## orthorhombic MnHfSi (space group #62), (101) surface plane
r²SCAN results
remark: on (101), nearest to Mn
energy of H2's fragments side by side in r2SCAN: -2.24 eV

## orthorhombic AgTaP₄O₁₃ (space group #19), H at an interstitial site
the study of a defect (r2SCAN, against HSE06's band edges, with one trapped carrier's self-interaction removed) results
defect's formation energy in mid-gap, under the growth that favours it: 0.57 eV

## orthorhombic ZnBa₂Se₃ (space group #62)
DD-RSH-CAM with spin-orbit coupling results
theoretical band gap: 3.03 eV

## orthorhombic Ge₂SeS (space group #26)
r2SCAN+D4 results
exfoliation energy: 27.1 meV/Å²
depth of a free layer's highest filled level below the vacuum's: 5.279 eV
net moment of a free layer: 0 μB per nm²
theoretical excess of a free layer's least direct gap over its band gap: 0.07 eV
theoretical excess of a free layer's band gap over the crystal's: 0.66 eV

## cubic Cd₈Te₇S (space group #216)
HSE06 results
theoretical band gap: 1.30 eV

## orthorhombic Hg₃Rb₂Te₄ (space group #60)
r2SCAN+rVV10 results
density: 6.64 g/cm³
energy above competing phases: -27 meV/atom
cohesive energy: 2.15 eV/atom

## α-TiY₂O₅
r²SCAN results
density: 4.74 g/cm³
energy above competing phases: -20 meV/atom
cohesive energy: 7.13 eV/atom

## Hf12ZrN7 (space group R-3), interstitial P
r²SCAN results
binding energy of one added P atom: 1.51 eV
volume that one added P atom takes up: 14.2 Å³
change of the cell's net moment with one P atom added: 0.00 μB

## orthorhombic Au₃Pd₄ (space group #71), species: F2
r²SCAN results
energy given off on taking up F2: 4.24 eV per molecule
mass that the first step takes up as F2: 3.7 %

## orthorhombic triniobium aluminide (Nb₃Al) (space group #63), (010) surface plane
r²SCAN results
work function: 4.71 eV

## tetragonal FeTa₈ (space group #139)
r²SCAN results
bulk modulus: 193 GPa

## NaBaBO3 (space group C2/m)
r²SCAN results
shear modulus: 30 GPa
Young's modulus: 78 GPa

## MgSnAsP (space group Cc)
HSE06 results
theoretical band gap: 1.64 eV

## monoclinic Cs₂GeO₂Se (space group #14)
HSE06 results
theoretical least direct gap: 3.95 eV
theoretical band gap with spin-orbit coupling: 3.85 eV

## Mg2ZrTl (space group P4/mmm)
r²SCAN results
bulk modulus: 68 GPa

## orthorhombic Co₅Ti₃ (space group #65)
r²SCAN results
elongation of the equilibrium shape: 1
flatness of the equilibrium shape: 1.013
mean surface energy of the equilibrium shape: 2.43 J/m²
formation energy of a 5 nm particle: -0.038 eV per atom
sphericity of the equilibrium shape: 0.95

## TaMo (space group Cmmm)
r2SCAN+rVV10 results
shear modulus: 81 GPa
Young's modulus: 219 GPa

## AuCu II
r²SCAN results
magnetic moment: 0.00 μB per atom

## cubic Zr₄As₃ (space group #220)
HSE06 results
theoretical band gap: 0.00 eV

## rhombohedral Hf₇Ba₂O₁₆ (space group #148)
r²SCAN results
density: 9.14 g/cm³
energy above competing phases: 46 meV/atom
cohesive energy: 7.46 eV/atom

## chalcopyrite cadmium silicon arsenide
an optimally tuned hybrid (PBE-based) results
tuned share of exact exchange at short range: 25.2 %
spread of the Wannier function that it's tuned on: 3.39 Å²

## orthorhombic WSc₃O₇ (space group #20), (110) surface plane
r²SCAN results
remark: may be polar
surface energy: 1.01 J/m²

## Sr2Zn2As3 (space group C2/m), neutral Zn vacancy
r²SCAN results
change of the net moment by a vacancy: 0.00 μB

## CuAu-type PtNi, (101) surface plane
RPBE results
remark: on (101), O next to Ni, H to Pt
barrier to splitting gaseous H2O in RPBE: 0.89 eV
barrier to splitting adsorbed H2O in RPBE: 1.00 eV
transition-state energy for splitting H2O in RPBE: 0.89 eV

## tetragonal PbNiMg₄ (space group #125)
r²SCAN results
volume: 20.6 Å³ per atom

## orthorhombic ScGeSi (space group #63)
r2SCAN+rVV10 results
density: 4.60 g/cm³
energy above competing phases: 38 meV/atom
cohesive energy: 4.94 eV/atom
states at Fermi level: 0.34 per eV per atom

## cubic In₈SbAs₇ (space group #216)
r2SCAN+rVV10 results
formation energy: -0.33 eV per atom

## tetragonal BiGa₂Te (space group #141)
HSE06 results
bulk modulus in HSE06: 54 GPa
shear modulus in HSE06: 24 GPa
Young's modulus in HSE06: 62 GPa

## SnHPO3 (space group Cc)
the RPA on parting layers (on PBEsol's orbitals, with r2SCAN+rVV10's spacing and relaxation) results
exfoliation energy by the RPA: 15.6 meV/Å²

## cadmium telluride (CdTe), spin polarisation off
r2SCAN+rVV10 results
formation energy: -0.52 eV per atom
experimental value: CdTe (F-43m): formation enthalpy = -24.3 kcal/mol, or -0.5269 eV/atom (298 K)

## rhombohedral Ir₃S₈ (space group #148), (101̄1) surface plane, slab: large
RPBE results
adsorption energy of H by RPBE: -0.06 eV
adsorption energy of O by RPBE: 1.28 eV
adsorption energy of H less that of O by RPBE: -1.33 eV

## orthorhombic TiHfSb (space group #62)
r²SCAN results
magnetic moment: 0.00 μB per atom